Formula & Symmetry & Case & Theory & Remark & Result \\
\hline
In-doped zinc-blende Al$_{0.75}$Sc$_{0.25}$N (12.5% of cations replaced) & - & zero pressure, one Al$_{30}$Sc$_{12}$In$_6$N$_{48}$ SQS & r2SCAN & the same calculation in HSE06 missed its lab check & theoretical bandgap energy (counting any defect levels) 3.28 eV \\
Al,Ge-codoped polar orthorhombic (Pca2_1) ZrO$_2$ with Al on 12.5% and Ge on 6.25% of the cation sites and compensating vacancies on 3.12% of the O sites & - & zero pressure, one Zr$_{26}$Al$_4$Ge$_2$O$_{62}$ SQS & HSE06 & the polar phase is strongly distorted & one third of the trace of the static dielectric tensor at fixed strain 24.6; κ along the long axis a (static, fixed strain) 19.4; b-axis static k value at fixed strain 25.9; polar-axis (c) static dielectric constant, strain-clamped 28.6 \\
gas-phase dissociative ionization e⁻ + GeMe2I → GeMeI + CH3⁺ + 2 e⁻ & - & - & PBE0-D3(BJ)//ωB97X-D3(BJ) & not checked against measurements & thermochemical threshold E$_{th}$(0 K) 11.79 eV \\
Ge & - & Ar$_\text{i}$ defect, at the energy minimum of the migration path & r2SCAN & this method missed its lab check & relaxation volume in charge state 0 30.3 Å^3 \\
CH$_3$CH(CH$_2$)OH* → CH$_3$C(CH$_2$)OH* + H* on Ir(111) & - & - & optB88-vdW//rev-vdW-DF2 & not checked against measurements & reaction energy at infinite separation of the adsorbed species -0.22 eV \\
layered hexagonal GaN (held flat) where O fills 12.5% of the anion sites and compensating vacancies fill 4.17% of the cation sites & - & Ga$_{46}$N$_{42}$O$_6$ periodic cell, no epitaxial constraint, relaxed lattice & HSE06 on r2SCAN+rVV10 geometries & not checked against measurements & valence band top measured from that of the wurtzite phase, using anion alignment -0.14 eV; CBM relative to wurtzite CBM (aligned at the anions) -0.07 eV \\
bare Mo(110) & - & bis(acetylacetonato)dioxomolybdenum adsorbed on a full inhibitor layer of acetic acid (bound by AcOH → C2H3O* + O* + ½ H2; 3.9 per nm²), 1.54 nm² cell, gas at 10 Pa & transition-state theory on rev-vdW-DF2//r2SCAN+rVV10 & not checked against measurements; with estimated vibrations & log₁₀ of the equilibrium fractional surface coverage of the undissociated molecule at 250 °C, reactions excluded 0.0 \\
alpha-Si$_3$N$_4$ & - & vanadium at the silicon position, 6c site, 4 N neighbors, mean distance 1.74 Å, chemical potentials giving the lowest formation energy: Δμ(V) = -1.68 eV, Δμ(Si) = -1.6 eV (elemental references) & r2SCAN with HSE06 band edges & not checked against measurements & formation energy (charge +1, Fermi level at VBM) -0.18 eV; formation energy (charge 0, Fermi level at VBM) 1.65 eV; formation energy (charge -1, Fermi level at VBM) 4.72 eV; formation energy (charge -2, Fermi level at VBM) 10.47 eV; defect formation energy at mid-gap 1.65 eV \\
amorphous indium gallium zinc oxide with an atomic ratio of In:Ga:Zn = 1:3:2 & - & O atom (neighbours Ga at 1.85 Å (which has 4 O), Ga at 1.88 Å (4 O), In at 2.12 Å (5 O); 2.57 Å from the defect) at an O vacancy (charge 0; the missing O was bonded to 1 In, 1 Ga and 1 Zn; nearest metals Zn at 1.5 Å, Ga at 1.6 Å, In at 2.5 Å, Ga at 3.1 Å and Ga at 3.1 Å), spectral broadening 1 eV, measured ZnO peak used as the energy calibration standard & r2SCAN with a full core hole & such values missed their lab check; a learned potential made the glass & rising-edge energy at 0.25 Mb in the O K-edge absorption spectrum 531.99 eV; O K-edge absorption centroid position in the 528–548 eV window 538.68 eV; location of the 1st of 5 maxima in the O K-edge absorption cross-section 533.6 eV; energy of the 2nd of 5 maxima in the oxygen K-edge X-ray absorption spectrum 535.1 eV; position of the 3rd of 5 oxygen K-edge X-ray absorption peaks 537.6 eV; energy of the 4th of 5 peaks in the oxygen K-edge X-ray absorption spectrum 542.2 eV \\
F⁻ formation from gaseous PtF$_2$ by electron-induced ion-pair dissociation, leaving PtF⁺ & - & - & CCSD(T)//ωB97X-D3(BJ) & not checked against measurements; a ground state's spin is unsure & thermochemical threshold E$_{th}$(0 K) 11.15 eV \\
Al3Ta & I4/mmm & Al on Ta's site, D022 structure & PBEsol + defect scattering theory & not checked against measurements; only the initial slope, as a whole at.% may add far less; may not be converged with the cell's size; spin-orbit coupling would change it & isotropic average of the dilute-limit defect resistivity per at.% 161 μΩ cm per at.% \\
HfZrO$_4$ & P2$_1$ & Cu$_\text{i}$ defect, ordered phase of the alloy & HSE06 & a lower state may be missing; the carriers may be the host's own; this method missed its lab check on levels & emission bandwidth at room temperature for electron capture by a center of charge +2 0.74 eV \\
NH$_3$* → NH$_2$* + H* on Co(0001) & - & - & optB88-vdW//rev-vdW-DF2 & the same calculation in rev-vdW-DF2 missed its lab check & energy barrier for the surface reaction from the adsorbed initial state 1.20 eV; transition-state energy referenced to the vapour-phase reactant 0.29 eV \\
the reaction 2 NiAl(s) + Al(CH3CH(CH2)CH3)3(g) → Ni2Al3(s) + 21/4 C(s) + 27/4 CH4(g) & - & - & rev-vdW-DF2 & this method missed its lab check, putting depositions too far uphill & ΔE$_{rxn}$ (electronic) -3.13 eV; Gibbs free energy of reaction at 200 °C and 1 bar partial pressure of each gas -6.94 eV; Gibbs free energy of reaction at 300 °C and 1 bar partial pressure of each gas -7.64 eV; Gibbs free energy of reaction at 400 °C and 1 bar partial pressure of each gas -8.32 eV \\
rearranged form of amorphous SiO2 with OH & - & recoil ejection of OH from the surface, kick along the outward normal to the group OH as a whole, which has 1 O-Si bond to the surface and whose O lies 0.31 Å below the highest atom, 1.45 nm² cell at 0 K & r2SCAN & a learned potential made the glass & O–Si bond length to the surface before the recoil 1.62 Å; O-H bond length within the group (before the kick) 0.96 Å; pre-recoil total Bader charge of the fragment -0.79 e; initial Bader charge of the O recoil atom -1.49 e; mean Bader charge on the bonded Si neighbors before the kick 3.22 e \\
bulk Si (Fd-3m) containing Ga_Si defects at a site fraction of 0.463% (2.3×10²⁰ cm⁻³) & - & neutral dopants arranged periodically, fixed undoped r2SCAN cell, without spin-orbit interaction & TASK on r2SCAN geometries & the same calculation in HSE06 missed its lab check & hole optical mass 0.313 m₀; unscreened free-carrier plasma energy 1.00 eV \\
gas-phase ligand-exchange reaction VCl$_4$ + Al(CH$_3$)$_3$ → V(CH$_3$)Cl$_3$ + Al(CH$_3$)$_2$Cl & - & - & ωB97M-V//ωB97X-D3(BJ) & not checked against measurements; part of the path wasn't followed, so the barrier may be higher & transition-state enthalpy at 298 K (relative to the separated reactants, doublet path) -17.6 kJ/mol \\
bare (110)-oriented tungsten surface & - & ordered monolayer of the thiol C12H10S (R-SH → RS* + ½ H2, R = biphenyl-4-yl), molecules packed at 4.04 per nm², 2 to a cell & r2SCAN+rVV10 on rev-vdW-DF2 geometries & this kind of calculation missed its lab check; such changes were mostly too negative & work function shift relative to the uncoated surface -1.79 eV \\
two-dimensional NbOCl$_2$ monolayer with the NbOI$_2$-type lattice & - & in a form with the cell's two metals shifted opposite ways, on the polar form's lattice & r2SCAN+rVV10 & not checked against measurements & energy referenced to the polar configuration 9.00 meV per 8-atom cell \\
adlayer of ScCp on Al/Sc-terminated Al3Sc(111) & - & simulation cell of 2.03 nm² in the surface plane & optB88-vdW//rev-vdW-DF2 & not checked against measurements & average formation energy per adsorbed species at 0.5 per square nanometre, referred to solid scandium and the gases CH$_4$ and H$_2$ 3.51 eV; average formation energy per adsorbed species at 1.0 per square nanometre, referred to solid scandium and the gases CH$_4$ and H$_2$ 3.47 eV; average formation energy per adsorbed species at 1.5 per square nanometre, referred to solid scandium and the gases CH$_4$ and H$_2$ 3.47 eV; average formation energy per adsorbed species at 2.0 per square nanometre, referred to solid scandium and the gases CH$_4$ and H$_2$ 3.47 eV; average formation energy per adsorbed species at 2.5 per square nanometre, referred to solid scandium and the gases CH$_4$ and H$_2$ 3.47 eV; average formation energy per adsorbed species at 3.0 per square nanometre, referred to solid scandium and the gases CH$_4$ and H$_2$ 3.48 eV \\
aqueous conversion of [Zn(C2H3N3)(H2O)5]²⁺ (octahedral, singlet, ligand bound by 1 ring N, protonated at ring N) to [Zn(C2H3N3)(H2O)4]²⁺ (trigonal bipyramidal, singlet, ligand bound by 1 ring N, protonated at ring N) & - & balanced by liquid water; ligand, in any protonation state: 1,2,4-triazole & PBE0-D3(BJ)/SMD//B3LYP-D4 with no outer waters & not checked against measurements & Gibbs energy change under standard-state conditions at 25 °C 9.2 kJ/mol \\
freestanding (101)-oriented tetragonal Hf$_{0.5}$Zr$_{0.5}$O$_2$ (P42/nmc) thin film with a thickness of 6 cation layers & - & indexed on a 3.6 × 3.6 × 5.2 Å cell, Hf and Zr in alternate planes, bare, doped with 2 La for Hf and 1 O vacancy per 45 Å² cell, dopants in the middle layers & r2SCAN+rVV10 & not checked against measurements; includes the doped film's leaving its phase; the k-mesh can miss a band edge & surface ionization potential on the side where the vacuum level lies higher 6.97 eV; ionization energy of the surface with the lower vacuum level 6.47 eV; E$_{EA}$ on the high-vacuum-level side of the film 2.91 eV; lower-vacuum-level-side electron affinity 2.41 eV; theoretical bandgap energy (counting any surface states) 4.06 eV \\
Ru(0001)-supported Pd2 cluster & - & best structure from the search, no reaction with the substrate & RPBE & the same calculation in r2SCAN+rVV10 missed its lab check; this method wrongly makes the bulk metal magnetic & E/atom above the bulk metal -0.05 eV \\
diamond cubic Si & Fd-3m & interstitial C next to interstitial C, charge -1, spin 1/2, about Cs symmetry, nucleus: Si with 4 Si at 2.32 to 2.36 Å, 3.14 Å from the atom with the most spin, mean of 2 alike & PBEsol on HSE06 geometries & the isotropic part lacks core polarization & isotropic hyperfine constant a(²⁹Si) -20.5 MHz; b(²⁹Si) (A∥ = a + 2b) -3.45 MHz \\
SiBrCl* → SiBr* + Cl* on the Si-terminated C54-TiSi$_2$(111) surface & - & - & RPBE//rev-vdW-DF2 & not checked against measurements & reaction energy at infinite separation of the adsorbed species 0.20 eV \\
the gas-phase dissociative electron attachment e⁻ + CoH(CO)4 → CoH(CO)3⁻ + CO & - & - & ωB97M-V//ωB97X-D3(BJ) & not checked against measurements; the double hybrid and the other functionals disagree & thermochemical threshold E$_{th}$(0 K) -0.22 eV \\
amorphous In-Zn oxide (In:Zn = 1:5) & - & Zn atom (neighbours O at 1.98, 2.01 and 2.02 Å; H at 1.69 Å; nearest metal Zn at 2.79 Å; 1.68 Å from the defect) at an O vacancy holding one H (charge -1; as H on metal; the missing O was bonded to 4 Zn; nearest metals Zn at 1.8 Å, Zn at 1.9 Å, Zn at 2.1 Å, Zn at 2.7 Å and Zn at 3.1 Å) & r2SCAN & such values missed their lab check; a learned potential made the glass; it may ionize in a larger cell; metals trap two of the electrons, and in HSE06 such forms are almost never as stable as charge +1 & ⁶⁷Zn quadrupole coupling C_Q (eQV_zz/h) 13.6 MHz; asymmetry η$_Q$ of the quadrupole coupling tensor 0.34 \\
substrate-free ZrO$_2$ film with a thickness of 8 cation layers, cut parallel to the (110) plane of the polar Pca21 crystal & - & polar axis: c, adsorbed NH$_3$: 3 per face, cell area: 37 Å² & one-shot HSE06 on r2SCAN+rVV10 orbitals and geometries & this method missed its lab check; some molecules are loosely bound and turn easily; sensitive to the arrangement of H; the k-mesh can miss a band edge & ionisation energy from the bulk band edge (mean of both faces) 6.18 eV \\
GaN & - & Ga$_\text{i}$ defect, charge +3, atom: Ga with 6 N at 1.95 to 2.49 Å and 6 Ga at 2.41 to 2.58 Å, part of the defect & HSE06 ΔSCF on r2SCAN geometries & such values missed their lab check, which had only other elements & ΔE$_B$(Ga 2p) relative to the perfect crystal 2.98 eV \\
amorphous indium gallium zinc oxide with an atomic ratio of In:Ga:Zn = 1:3:6 & - & hydroxyl's O at interstitial H (charge +1) & r2SCAN with a full core hole & such values missed their lab check; a learned potential made the glass; some sites aren't minima in HSE06; some sites include a lasting rearrangement of the glass & intensity-weighted mean energy of the O K-edge absorption from 528 to 548 eV, averaged over the 3 sites bonded to 1 indium and 2 zinc atoms, with 1 eV broadening and calibration to the measured peak of ZnO 539.46 eV; centre of gravity of the oxygen K-edge absorption spectrum over 528–548 eV, with 1 eV broadening and calibration to the measured peak of ZnO, averaged across the 3 sites with 3 Zn as bonded neighbours 539.47 eV; O K-edge onset shift relative to the same atom without the defect, averaged over 15 sites 1.78 eV; O K-edge absorption onset shift relative to the same atom without the defect, minimum over 15 sites 0.83 eV; shift in the O K-edge onset energy relative to the same atom in the defect-free structure, highest value among 15 sites 2.21 eV; 1σ(ΔE$_{onset}$) for O K-edge absorption over 15 sites 0.44 eV \\
the aqueous cleavage of the Si-O bond of Si(SiH3)3-OH (a cluster model of silicon) by HF with H3O⁺ & - & 3 further explicit waters, etchant at 1 mol/L, its parts already together, direct path with no adduct & ωB97M-V/C-PCM//B3LYP-D4 & this method missed its lab check & Gibbs free energy barrier at 25 °C (largest rise from the reactants or any preceding minimum) 48.6 kJ/mol; log10(k$_{Eyring}$/s⁻¹) per bond at 25 °C with 1 mol/L pre-associated etchant 4.3 \\
α-As$_2$Se$_3$ & - & Sn$_\text{Se}$ defect, 4e Wyckoff site, 2 As neighbours, mean distance 2.41 Å & HSE06 & - & (+2/0) defect level above the top of the valence band 0.77 eV; (+2/0) defect level below the bottom of the conduction band 1.29 eV \\